Simulation summary

| Formula | Symmetry | Functional | Result |
|---|---|---|---|
| C2H3CuN4S | P21/c | r2SCAN+rVV10 | C–H nearest-neighbor distance 1.09 Å; d<sub>NN</sub>(N–N) 1.29 Å; C–N nearest-neighbor distance 1.34 Å; C–S nearest-neighbor distance 1.72 Å; Cu–N nearest-neighbor distance 2.03 Å |
| AgCuAs2O6 | C2/c, no. 15 | r2SCAN | As–O nearest-neighbor distance 1.65 Å; Cu–O nearest-neighbor distance 1.90 Å; Ag–O nearest-neighbor distance 2.36 Å |
| V<sub>3</sub>OF<sub>11</sub> | No. 7 | r2SCAN+U+rVV10 | V–O nearest-neighbor distance 1.61 Å; V–F nearest-neighbor distance 1.73 Å |
| SrZnBr4 | I41/a | r2SCAN+rVV10 | Zn–Br nearest-neighbor distance 2.42 Å; Sr–Br nearest-neighbor distance 3.11 Å |
| Ta<sub>4</sub>PdS<sub>8</sub> | No. 194 | r2SCAN | Ta–S nearest-neighbor distance 2.45 Å; Pd–S nearest-neighbor distance 2.52 Å |
| VN<sub>3</sub>S<sub>2</sub>Br<sub>2</sub> | No. 2 | r2SCAN+rVV10 | N–S nearest-neighbor distance 1.58 Å; V–N nearest-neighbor distance 1.72 Å; V–Br nearest-neighbor distance 2.41 Å |
| CoZrSi | No. 62 | r2SCAN | Co–Si nearest-neighbor distance 2.33 Å; Zr–Co nearest-neighbor distance 2.75 Å |
| CrI<sub>3</sub> (chromic iodide) | No. 12 | r2SCAN+U+rVV10 | Cr–I nearest-neighbor distance 2.74 Å |
| SnCdBrCl<sub>3</sub> | No. 63 | r2SCAN+rVV10 | Cd–Cl nearest-neighbor distance 2.61 Å; Cd–Br nearest-neighbor distance 2.66 Å; Sn–Cl nearest-neighbor distance 2.82 Å |
| RhGe (rhodium monogermanide) | No. 14 | r2SCAN | Rh–Ge nearest-neighbor distance 2.47 Å |
| AlAsS<sub>4</sub> | No. 112 | r2SCAN+rVV10 | As–S nearest-neighbor distance 2.19 Å; Al–S nearest-neighbor distance 2.27 Å |
| C<sub>12</sub>H<sub>28</sub>O<sub>4</sub>P<sub>2</sub>S<sub>4</sub> | No. 2 | r2SCAN+rVV10 | C–H nearest-neighbor distance 1.09 Å; C–O nearest-neighbor distance 1.47 Å; P–O nearest-neighbor distance 1.57 Å; P–S nearest-neighbor distance 1.93 Å |
| GaAg<sub>2</sub>Ca<sub>2</sub> | No. 71 | r2SCAN | Ag–Ga nearest-neighbor distance 2.70 Å; Ca–Ag nearest-neighbor distance 3.13 Å |
| BiCsGeO<sub>4</sub> | No. 11 | r2SCAN | Ge–O nearest-neighbor distance 1.72 Å; Bi–O nearest-neighbor distance 2.17 Å; Cs–O nearest-neighbor distance 3.05 Å |
| Al<sub>12</sub>Pd<sub>7</sub>La<sub>2</sub> | No. 174 | r2SCAN | Pd–Al nearest-neighbor distance 2.49 Å; La–Al nearest-neighbor distance 3.24 Å; La–Pd nearest-neighbor distance 3.25 Å |
| PuI<sub>2</sub>F | No. 160 | r2SCAN+rVV10 | Pu–F nearest-neighbor distance 2.42 Å; I–F nearest-neighbor distance 3.25 Å; Pu–I nearest-neighbor distance 3.26 Å |